crystal, case, functional, remark, ΔE_uptake of the ligand [eV]
alpha-AlF3(11-20), "reaction Al(acac)* + F* + Hacac(g) → Al(acac)2* + HF(g) at a top Al atom (originally bonded to 5 F), surface area of 1.39 nm² per cell", r²SCAN+rVV10, not checked against measurements; a state may be metastable, -0.37
β-ZrF4 (100) surface, "reaction ZrH2* + F* + H2(g) → ZrH3* + HF(g) at a top Zr atom (originally bonded to 6 F), surface area of 1.54 nm² per cell", HSE06-D3(BJ)//r²SCAN+rVV10, not checked against measurements, 1.98
pristine α-Al2O3(0001), "reaction Al(OiPr)* + iPrOH(g) → Al(OiPr)2* + H* (on O) at a top Al atom (originally bonded to 3 O), surface area of 1.37 nm² per cell", ωB97M-V//r²SCAN+rVV10, not checked against measurements, -2.78
amorphous HfO2 with an unpassivated surface, "reaction Hf* + Hacnac(g) → Hf(acnac)* + H* (on O) (acnac = 4-iminopent-2-en-2-olate) at a top Hf atom (originally bonded to 5 O), surface area of 1.19 nm² per cell", rev-vdW-DF2//r²SCAN+rVV10, not checked against measurements; one patch of a glass that a learned potential made, -2.63
bare wurtzite ZnO(10-10), "reaction ZnCl2* + en(g) → ZnCl2(en)* (en = ethylenediamine) at a top Zn atom (originally bonded to 3 O), 1.34 nm² cell", HSE06-D3(BJ)//r²SCAN+rVV10, not checked against measurements; a state may be metastable, -2.09
unmodified β-Ga2O3(010) surface, "reaction GaCl3(CO)* + CO(g) → GaCl3(CO)2* at a top Ga atom (originally bonded to 3 O), surface area of 1.37 nm² per cell", RPBE//r²SCAN+rVV10, "not checked against measurements; a state may be metastable; the surface is metastable, as it has a lower form", 0.15
surface-fluorinated monoclinic HfO2(-111) (F coverage: 18.3 atoms/nm²), "reaction Hf(Me2amd)* + F* + H(Me2amd)(g) → Hf(Me2amd)2* + HF(g) (Me2amd = N,N'-dimethylacetamidinate) at a top Hf atom (originally bonded to already come out onto the surface, 6.3 Å from its site, and has 6 F), reconstructed surface, 1.31 nm² cell", ωB97M-V//r²SCAN+rVV10, "not checked against measurements; includes a rearrangement of the surface; the surface has many rebuilt forms, and lower ones may exist; the surface is metastable, as it has a lower form", -0.89
HfF4 (100), "reaction Hf* + F* + SiH4(g) → HfH* + SiH3F(g) at a top Hf atom (originally bonded to 6 F), surface area of 1.52 nm² per cell", RPBE//r²SCAN+rVV10, not checked against measurements, 0.97